gaseous SeOCl (name: chlorooxoselenium) was studied in ωB97X-D3(BJ), where its Se–O distance equals 1.616 Å, its Se–Cl distance equals 2.169 Å and its angle subtended at Se by Cl and O equals 106 °.